Task: estimate the HISS result for a (100) slab of VO (vanadium(II) oxide) (P4/nmm) (slab thickness = 7.0 Å).
Answer: E_vac − EF 3.26 eV